DFT results

Crystal; Symmetry; Case; Theory; Remark; Average electron effective mass [m₀]
C14H12N2S4; P-1; -; HSE06+D3(BJ); doubtful; 2.03
C2H6Zn; P21/c; -; r²SCAN+D3(BJ); -; 1.07
K4Au2PBi; Amm2; +2% [100] uniaxial strain, lateral dimensions fixed; LMBJ; -; 0.48
AgAl2S3I; Cm; -; DFT (PBEsol); -; 0.24
CoGaO3; P63/mmc; -; SCAN; -; 1.91
Ca6SO2Cl6; P-31m; -; r²SCAN+D3(BJ); -; 0.83
CdSbO2F; P21/m; ε_[010] = -1%, uniaxial; HSE06+D3; -; 1.22
Pb3Cd2S5; I4/mmm; biaxial ε∥ = +0.75%, (100) plane; hybrid DFT (HSE06); doubtful; 0.27
MgSiAsP; C2; C2 order; SCAN; -; 0.35
Rb2LiAsF6; Fm-3m; -2.4% uniaxial strain along [001]; hybrid DFT (HSE06); doubtful; 1.38
CsMg3ZnPAs2; Pmm2; biaxial ε∥ = -1%, (010) plane; hybrid DFT (HSE06); -; 0.32
CdP2; Pna21; -; optB88-vdW; -; 0.53
Mg3Cd2HgSe6; P3m1; at 8 GPa; hybrid DFT (HSE06); -; 0.16
TlRbK2Cl4; P2/m; -; DFT (r2SCAN); -; 0.69
CH4N2S; P21/c; -; HISS; -; 1.08
C6H16O14; P-1; -1.5% biaxial strain in the (001) plane; rVV10; -; 0.67